Computed values

MS-PBEl run on WTiO4 [Pmc21], nitrogen-on-oxygen substitution (N_O) (next to 2 W), 1 in 16 (remark: doubtful: it includes the strain energy of another functional's geometry) finished: substitution energy = 1.5 eV
HSE06 run on Ag2GeS3 [Cm], magnesium-on-silver substitution (Mg_Ag), 1 in 12 (remark: doubtful: it includes the strain energy of another functional's geometry) finished: substitution energy = -1.4 eV
r²SCAN run on L12 Pd3Sn [Pm-3m], tungsten-on-tin substitution (W_Sn), 1 in 8 finished: substitution energy = 2.4 eV
LDA run on Y8SiSe3S4 [R-3m], chlorine-on-selenium substitution (Cl_Se), 1 in 6 (remark: doubtful: it includes the strain energy of another functional's geometry) finished: substitution energy = 0.6 eV